Calculated properties

AlScY₂O₆ (R3̄), (112̄0) surface plane, 8.2 Å slab by HSE06 => E_vac − E_CBM 1.90 eV
Sn₂AuSb (R3̄m) by PBEsol => density of states within about 0.4 eV of the Fermi energy 0.453 states/eV per atom
CuCa₄ (P4̄2₁c), Zn_Cu, 25% Zn-doped by HSE06 => density of states within about 0.4 eV of the Fermi energy 0.745 states/eV per atom
Co₂Rh (P4/nmm) by r²SCAN => magnetic moment per atom 1.48 μB/atom
Sr3Pd8Au (C2/m), neutral Au interstitial, 36-atom cell, from the pure elements by HSE06 (remark: doubtful: it includes the strain energy of another functional's geometry) => formation energy E_f 1.42 eV
Zn3Mo2O9 (P21/m), Rh substituting for Zn (site 3 of 3), 1 in 6 by PBEsol => net spin magnetisation per cell 1 μB, largest local magnetic moment (spin contribution) 0.599 μB
SnTa₂HfSe₈ (P2/m), two-dimensional crystal, 2 layers thick by HSE06+D3(BJ) => work function Φ 5.30 eV
SrCu2Sn (R-3m) by r²SCAN => density of states within about 0.2 eV of the Fermi energy 0.271 states/eV per atom, Fermi-surface average of vF 7.596 10⁵ m/s
SnGe₂ (Imma), (110) surface plane, 6.0-Å-thick slab passivated with hydrogen by HSE06 => calculated Eg (direct) 2.840 eV
Ca3NiAl3Si2 (P-62m), (10-10) surface, 11.8 Å film by HSE06 => calculated band gap 0.00 eV
Al₂Co₃Mg (P4/mmm), (110) surface plane, 8.1 Å slab by LDA => magnetic moment per atom 0.23 μB/atom
MnTi₉Ge₇ (P1), intermediate pair configuration by HSE06 => density of states within about 0.4 eV of the Fermi energy 0.439 states/eV per atom, spin polarization P close to the Fermi level 2.33 %, net spin magnetisation per cell 4.409 μB, largest local magnetic moment (spin contribution) 3.961 μB
MoWTaSe₆ (Cm) by r2SCAN-L => density of states within about 0.2 eV of the Fermi energy 0.380 states/eV per atom
MnFrBr₃ (P6₃/mmc) by r²SCAN (remark: not the ground state) => atomic volume 34.3 Å³ per atom
Pb₂SrTe₃ (P3̄m1) by HSE06 => a-axis length 4.655 Å, unit cell dimension c 11.43 Å, crystallographic density Dx 6.848 g/cm³, average distance from each atom to its closest neighbor 3.285 Å, smallest interatomic separation 3.272 Å
Zn₃Mg₂S₃O₂ (P1) by HSE06 => bulk modulus K 89 GPa